r²SCAN+rVV10 run on bare monoclinic HfO2(001), etch step HBr(g) → Br (on 2 Hf) + H (on 1 O) (HBr splitting its H-Br bond, starting over Hf and O), 1.06 nm² cell (remark: the surface is metastable, as it has a lower form) finished: zero-point energy correction to the reaction energy, from separated reactants to product = 0.15 eV
DFT (r2SCAN) run on InGaZnO4 quenched into the amorphous state at 270 K ps⁻¹, In atom (bonded to 6 O; 2.73 Å from the defect) at interstitial H (charge +1; as a hydroxyl; nearest metals Ga at 2.4 Å, Zn at 2.6 Å, Ga at 2.6 Å, In at 2.7 Å and In at 2.7 Å) (remark: not checked against measurements; a learned potential made the glass; without the cell's charged background, about 0.2 eV higher per unit of positive charge; with the core hole its sign may differ) finished: initial-state In 1s binding energy relative to the average for indium in the defect-free film = 0.01 eV, initial-state In 1s core-level binding energy shift relative to the same atom in the defect-free structure = 0.08 eV
PBE0-D3(BJ)//ωB97X-D3(BJ) run on the gas-phase dissociation Rh(allyl) → Rh + allyl (remark: not checked against measurements; a ground state's spin is unsure; an atom's spin-orbit lowering may be too small) finished: BDE at 0 K = 2.88 eV
PBEsol on HSE06 geometries run on monoclinic zirconia in P21/c, C_O–H_i pair, charge 0, spin 1/2, on the O site with 3 Zr at a mean 2.09 Å, about C1 symmetry, nucleus: Zr with 6 O at 2.10 to 2.24 Å, 1 C at 2.21 Å and 1 H at 2.25 Å, 2.21 Å from the atom with the most spin (remark: this charge is never the stable one; the isotropic part is numerically unsure by about 3 MHz; the isotropic part lacks core polarization) finished: isotropic component of the ⁹¹Zr hyperfine tensor = -20.3 MHz